First-principles data

Within r2SCAN meta-GGA, Ag₂MnTi₂S₆ in P3̄1m, no. 162 is found to have an Ag 4d orbital occupancy per atom of 9.8, a DOS-weighted average of E − E_VBM over occupied Ag 4d states of -3.85 eV, a Mn 3d orbital occupancy per atom of 5.3, a DOS-weighted average of E − E_VBM over occupied Mn 3d states of -3.00 eV, a Ti 3d orbital occupancy per atom of 2.6 and a DOS-weighted average of E − E_VBM over occupied Ti 3d states of -3.52 eV.
Within r2SCAN meta-GGA, CuNi₄InSe₈ in F4̄3m, no. 216 is found to have a Cu 3d orbital occupancy per atom of 9.6, a centroid of the occupied Cu 3d PDOS (E_F = 0) of -2.54 eV, a Ni 3d orbital occupancy per atom of 8.5, a centroid of the occupied Ni 3d PDOS (E_F = 0) of -2.72 eV, an In 5s orbital occupancy per atom of 1.0 and a centroid of the occupied In 5s PDOS (E_F = 0) of -7.01 eV.
C8H5Mn2NO8 in P-1 was studied in r2SCAN+rVV10, where its N 2p orbital occupancy per atom equals 3.3, its DOS-weighted average of E − E_VBM over occupied N 2p states equals -6.28 eV, its H 1s orbital occupancy per atom equals 0.4, its DOS-weighted average of E − E_VBM over occupied H 1s states equals -8.36 eV, its Mn 3d orbital occupancy per atom equals 5.2 and its DOS-weighted average of E − E_VBM over occupied Mn 3d states equals -2.28 eV.
Within r2SCAN meta-GGA, ScZr2Zn in Immm is found to have a Sc 3d orbital occupancy per atom of 1.9, a centroid of the occupied Sc 3d PDOS (E_F = 0) of -1.38 eV, a Zr 4d orbital occupancy per atom of 3.3, a centroid of the occupied Zr 4d PDOS (E_F = 0) of -1.51 eV, a Zn 3d orbital occupancy per atom of 9.9 and a centroid of the occupied Zn 3d PDOS (E_F = 0) of -7.35 eV.
Ag₅ZnGa₆ in C2/m, no. 12 was studied in r2SCAN meta-GGA, where its Ag 4d orbital occupancy per atom equals 9.8, its centroid of the occupied Ag 4d PDOS (E_F = 0) equals -5.36 eV, its Zn 3d orbital occupancy per atom equals 10, its centroid of the occupied Zn 3d PDOS (E_F = 0) equals -7.80 eV, its Ga 4s orbital occupancy per atom equals 1.3 and its centroid of the occupied Ga 4s PDOS (E_F = 0) equals -5.99 eV.
Within r2SCAN+rVV10, C₆H₉BrN₄O in P1̄, no. 2 is found to have a N 2p orbital occupancy per atom of 3.4, a DOS-weighted average of E − E_VBM over occupied N 2p states of -6.15 eV, a Br 4p orbital occupancy per atom of 5.7 and a DOS-weighted average of E − E_VBM over occupied Br 4p states of -1.09 eV.
ZrCuGa5 in P4/mmm was studied in r2SCAN meta-GGA, where its Zr 4d orbital occupancy per atom equals 3.3, its centroid of the occupied Zr 4d PDOS (E_F = 0) equals -3.04 eV, its Cu 3d orbital occupancy per atom equals 9.6, its centroid of the occupied Cu 3d PDOS (E_F = 0) equals -4.43 eV, its Ga 4s orbital occupancy per atom equals 1.1 and its centroid of the occupied Ga 4s PDOS (E_F = 0) equals -6.89 eV.
Within r2SCAN+rVV10, NaCl-type gadolinium monoarsenide is found to have a Gd 5d orbital occupancy per atom of 2.0, a Gd 4f orbital occupancy per atom of 7.1, a centroid of the occupied Gd 4f PDOS (E_F = 0) of -5.03 eV, an As 4s orbital occupancy per atom of 1.5, a centroid of the occupied As 4s PDOS (E_F = 0) of -10.17 eV and an As 4p orbital occupancy per atom of 3.9.